When ScCuBaTe2Se in Cmcm is calculated with r2SCAN and r2SCAN+rVV10, the maximum polar-mode LO frequency ω_LO is 248 1/cm. When p-type transport in Bi2DyO4Cl in P4/mmm is calculated with r2SCAN with spin–orbit coupling, the S (300 K, doping 1e+18 cm⁻³) is 581 μV K⁻¹, the S (300 K, doping 1e+19 cm⁻³) is 384 μV K⁻¹, the S (300 K, doping 1e+20 cm⁻³) is 196 μV K⁻¹ and the S (300 K, doping 1e+21 cm⁻³) is 80 μV K⁻¹. We ran r2SCAN with spin–orbit coupling on electrons in the conduction band of Al3LaSrO7 in Cmm2 and found that its maximum S²σ/τ at 300 K is 2.8 ×10¹⁰ W/(m K² s), its maximum S²σ/τ at 600 K is 6.8 ×10¹⁰ W/(m K² s) and its maximum S²σ/τ at 900 K is 8.9 ×10¹⁰ W/(m K² s). When p-type transport in Au2B2SeS3 in C2 is calculated with HSE06 with spin–orbit coupling, the maximum S²σ/τ at 300 K for abs(S) ≥ 100 μV/K is 3.6 ×10¹⁰ W/(m K² s). When Ga4MnO8 in C2/m (at 300 K) is calculated with r2SCAN+U, the κ_L along a in a single 100 nm grain is 5.4 W/(m·K), the single-grain lattice thermal conductivity κ_l (b axis, 100 nm grain) is 17 W/(m·K) and the grain-interior phonon thermal conductivity parallel to c at 100 nm grain size is 6.8 W/(m·K). We ran r2SCAN with spin–orbit coupling on electrons in the conduction band of AgYSe2 in P-421m and found that its S (900 K, doping 1e+18 cm⁻³) is -573 μV K⁻¹, its S (900 K, doping 1e+19 cm⁻³) is -379 μV K⁻¹, its S (900 K, doping 1e+20 cm⁻³) is -214 μV K⁻¹ and its S (900 K, doping 1e+21 cm⁻³) is -132 μV K⁻¹. We ran r2SCAN+U on kieserite-type CoSeO4·H2O and found that its net magnetic moment μ is 0.00 μ_B/atom. We ran HSE06 with spin–orbit coupling on electrons in the conduction band of AuAgBaSiTe4 in C2 and found that its S (900 K, doping 1e+18 cm⁻³) is -29 μV K⁻¹, its S (900 K, doping 1e+19 cm⁻³) is -278 μV K⁻¹ and its S (900 K, doping 1e+20 cm⁻³) is -160 μV K⁻¹. We ran DFT (r2SCAN) on Ti5Al2C3 in R-3m (at 600 K) and found that its size of cubic forces relative to harmonic forces in per cent for classical thermal motion is 17, its four-phonon scattering as a percentage of all scattering of heat-carrying phonons is 19 and its percent of lattice heat conduction due to interband phonon tunneling is 2. When Zr6O in P-31m is calculated with DFT (r2SCAN), the Zr phonon band center is 150 1/cm and the O phonon band center is 386 1/cm. When SrBiCuS3 in P21/m is calculated with DFT (r2SCAN), the root-mean-square displacement of Sr along one axis at 298 K is 0.106 Å, the root-mean-square displacement of Bi along one axis at 298 K is 0.106 Å, the root-mean-square displacement of Cu along one axis at 298 K is 0.141 Å and the root-mean-square displacement of S along one axis at 298 K is 0.103 Å. We ran HSE06 with spin–orbit coupling on holes in SrNb2O6 in Pbam and found that its S (600 K, doping 1e+18 cm⁻³) is 766 μV K⁻¹, its S (600 K, doping 1e+19 cm⁻³) is 567 μV K⁻¹, its S (600 K, doping 1e+20 cm⁻³) is 370 μV K⁻¹ and its S (600 K, doping 1e+21 cm⁻³) is 181 μV K⁻¹. We ran r2SCAN+rVV10 on CdHg2MgS4 in I-42m (at 300 K) and found that its κ_L is 0.91 W/(m·K), its lattice contribution to thermal conductivity in the isotopically pure limit is 0.92 W/(m·K), its lattice thermal conductivity of a polycrystal with 100 nm grains is 0.78 W/(m·K), its phononic thermal diffusivity is 0.59 mm²/s, its ρc_v is 1.55 MJ/(m³ K) and its heat-capacity-weighted phonon–phonon linewidth in per cent of frequency is 3.9. When p-type transport in Al2Ru in I4/mmm is calculated with HSE06 with spin–orbit coupling, the S (300 K, doping 1e+18 cm⁻³) is 419 μV K⁻¹, the S (300 K, doping 1e+19 cm⁻³) is 228 μV K⁻¹, the S (300 K, doping 1e+20 cm⁻³) is 79 μV K⁻¹ and the S (300 K, doping 1e+21 cm⁻³) is 39 μV K⁻¹. When p-type transport in ottemannite Sn2S3 is calculated with r2SCAN with spin–orbit coupling (remark: The undoped crystal's own electrons and holes change the coefficient by 10 μV/K or more up to 10¹⁹ per cm³ at 900 K, and the second set's often at heavier doping and lower temperature too. Those values hang on the gap, and on giving electrons and holes the same relaxation time. r2SCAN usually makes a gap too narrow. HSE06 gives these bands a gap of 1.24 eV), the maximum S²σ/τ at 300 K is 8.0 ×10¹⁰ W/(m K² s), the maximum S²σ/τ at 600 K is 17 ×10¹⁰ W/(m K² s) and the maximum S²σ/τ at 900 K is 25 ×10¹⁰ W/(m K² s). When Cs4SrSn3Se9 in R3 is calculated with r2SCAN+rVV10 and r2SCAN, the maximum longitudinal piezoelectric stress coefficient is 0.10 C m⁻², the maximum longitudinal piezoelectric strain coefficient is 3.6 pC/N, the maximum shear piezoelectric coefficient d is 7.1 pC/N, the magnitude of the hydrostatic piezoelectric coefficient d_h is 4.0 pC/N, the highest longitudinal piezoelectric coefficient g is 45.3 mV m/N and the highest thickness coupling coefficient k_t² is 0.4 %. When MnSrGe2O6 in C2/c (at 300 K) is calculated with r2SCAN+U, the phononic part of the thermal conductivity for heat flow along the crystallographic a axis is 4.6 W/(m·K), the b-direction phonon thermal conductivity k_ph is 3.9 W/(m·K) and the lattice thermal conductivity κ_l in the c direction is 5.0 W/(m·K). When Tl2SnAs2S6 in P-3 is calculated with r2SCAN+rVV10 and r2SCAN, the frequency of the most intense IR-active phonon is 335 1/cm, the intensity of the strongest IR band is 1146 km/mol, the total IR intensity is 3721 km/mol and the maximum polar-mode LO frequency ω_LO is 406 1/cm. We ran r2SCAN+rVV10 on YInSeS in R3m (at 300 K) and found that its phononic part of the thermal conductivity for heat flow along the crystallographic a axis is 1.1 W/(m·K), its b-direction phonon thermal conductivity k_ph is 1.1 W/(m·K) and its lattice thermal conductivity κ_l in the c direction is 0.47 W/(m·K). We ran r2SCAN+U on NiBaAtO6 in C2 (at 300 K) and found that its phonon frequency at 50% of cumulative κ_lat (grain size 100 nm) is 61 1/cm and its phonon frequency at 90% of cumulative κ_lat (grain size 100 nm) is 199 1/cm. When electrons in the conduction band of sillimanite (Al2SiO5) is calculated with r2SCAN with spin–orbit coupling, the S (600 K, doping 1e+18 cm⁻³) is -475 μV K⁻¹, the S (600 K, doping 1e+19 cm⁻³) is -280 μV K⁻¹ and the S (600 K, doping 1e+20 cm⁻³) is -111 μV K⁻¹. When Be2GeSiAs4 in I-4 is calculated with DFT (r2SCAN), the constant-volume specific heat capacity at 298 K is 0.398 J/(g K). We ran DFT (r2SCAN) on monazite-type NdAsO4 and found that its maximum polar-mode LO frequency ω_LO is 921 1/cm. We ran HSE06 with spin–orbit coupling on electrons in CuPtGaO4 in Imma and found that its S (600 K, doping 1e+18 cm⁻³) is -529 μV K⁻¹, its S (600 K, doping 1e+19 cm⁻³) is -334 μV K⁻¹, its S (600 K, doping 1e+20 cm⁻³) is -167 μV K⁻¹ and its S (600 K, doping 1e+21 cm⁻³) is -103 μV K⁻¹.